{"formula": "ordered BaHg0.5Zn0.5O2", "sg": "P2", "case": "(100)-plane biaxial strain: +4.5%", "xc": "PBE", "mean atomic volume [Å³ per atom]": 19.9}
{"formula": "In2Al2S5O", "sg": "C2", "case": "+1% uniaxial strain along [100]", "xc": "r2SCAN", "mean atomic volume [Å³ per atom]": 18.0}
{"formula": "ordered NbAs0.5P0.5", "sg": "Imm2", "xc": "vdW-DF-C09", "mean atomic volume [Å³ per atom]": 16.6}
{"formula": "Na2FeO4 (sodium ferrate)", "sg": "Cmcm", "xc": "PET-OMat-S (machine-learned potential)", "mean atomic volume [Å³ per atom]": 14.2}
{"formula": "Zr6CN5", "sg": "C2/m", "xc": "PBEsol", "mean atomic volume [Å³ per atom]": 12.0}
{"formula": "Nb3WO8", "sg": "Cmmm", "case": "+1% biaxial strain in the (010) plane", "xc": "PBEsol", "mean atomic volume [Å³ per atom]": 11.7}
{"formula": "AlBP2", "sg": "P-3m1", "xc": "r2SCAN+rVV10", "mean atomic volume [Å³ per atom]": 13.8}
{"formula": "cubic perovskite strontium hafnium sulfide", "xc": "MACE-MPA-0 (machine-learned potential)", "mean atomic volume [Å³ per atom]": 24.5}